DFT results

delafossite AgAlO2 (space group R-3m), (11-20) surface, ending in AgAlO2 over AgAlO2, from the bulk band edges / r2SCAN / IP 5.29 eV
HgZn2Se3 (space group Cc), (010) surface, ending in HgZnSe over Se, from the bulk band edges / r2SCAN+rVV10 / IP 5.84 eV
Mg$_2$BaF$_6$(100) (space group P4/mmm), terminated by BaF$_2$ over Mg$_2$F$_4$, from the bulk band edges / HSE06 / IP 8.40 eV
magnesium heptaboride(110) (space group Imma), terminated by a half-occupied layer of B over Mg, from the bulk band edges / r2SCAN / IP 4.46 eV
Cu$_7$YO$_{12}$(100) (space group Im$\bar{3}$), terminated by YCu$_3$O$_4$ over 2 O, from the bulk band edges / HSE06 / IP 6.52 eV
Sn$_2$BeMgP$_4$(110) (space group I$\bar{4}$), terminated by BeSnP$_2$ over P, from the bulk band edges / r2SCAN / IP 5.74 eV
AlBiF$_6$(11$\bar{2}$0) (space group R$\bar{3}$), terminated by F over 2 F, from the bulk band edges / HSE06 / IP 9.82 eV
cubic double perovskite strontium magnesium tungstate(110), terminated by 2 O over Sr$_2$MgWO$_2$, from the bulk band edges / HSE06 / IP 7.08 eV
InBiBa$_2$Se$_5$(100) (space group Cmc2$_1$), terminated by InBiBa2Se5 over InBiBa2Se5, from the bulk band edges / HSE06 / IP 5.13 eV
CdSb$_2$(110) (space group I4$_1$22), terminated by a half-occupied layer of Cd over 2 Sb, from the bulk band edges / r2SCAN+rVV10 / IP 4.50 eV
Ge$_8$Se$_7$S(001) (space group P$\bar{1}$), terminated by 4 Ge over 4 Se, from the bulk band edges / r2SCAN+rVV10 / IP 4.88 eV
C$_4$H$_{14}$CdCl$_4$N$_2$(001) (space group P2$_1$/c), terminated by H (out of HCl) over Cl (out of HCl) and H, from the bulk band edges / r2SCAN+rVV10 / IP 7.13 eV
Mg$_3$TeSe$_2$(101) (space group Cc), terminated by Mg over MgTeSe$_2$, from the bulk band edges / HSE06 / IP 6.49 eV
Bi$_2$BaO$_6$(010) (space group Fddd), terminated by Bi2BaO6 over Bi2BaO6, from the bulk band edges / HSE06 / IP 7.49 eV
MoSr$_3$N$_4$(001) (space group C2/c), terminated by Sr over N, from the bulk band edges / HSE06 / IP 3.56 eV
CoV$_2$O$_{10}$P$_2$(001) (space group P2$_1$/c), terminated by O over a half-occupied layer of P and 2 O, from the bulk band edges / HSE06 / IP 8.15 eV
GaInSb$_2$(101) (space group I$\bar{4}$2d), terminated by a half-occupied layer of Sb over In, from the bulk band edges / HSE06 / IP 4.61 eV
Ba$_4$TeSe$_2$S(013) (space group Imma), terminated by a half-occupied layer of Ba over Te$_2$SeS, from the bulk band edges / r2SCAN+rVV10 / IP 4.01 eV
CuBiCaS$_3$(10$\bar{1}$) (space group P2$_1$/m), terminated by Ca over S, from the bulk band edges / r2SCAN / IP 3.32 eV
InCdSbTe(01$\bar{1}$8) (space group R3m), terminated by InCdSbTe over InCdSbTe, from the bulk band edges / r2SCAN+rVV10 / IP 4.94 eV
WLuO$_4$Cl(111) (space group P$\bar{1}$), terminated by LuO over OCl, from the bulk band edges / r2SCAN / IP 7.05 eV
SnCa$_2$Se$_3$(011) (space group Immm), terminated by a half-occupied layer of Sn over Se, from the bulk band edges / HSE06 / IP 4.62 eV
AuRbO(110) (space group I4/mmm), terminated by Rb$_2$AuO$_2$ over 2 Au, from the bulk band edges / r2SCAN / IP 3.35 eV
CoGeS(100) (space group P2$_1$/c), terminated by Ge over Co, from the bulk band edges / HSE06 / IP 4.17 eV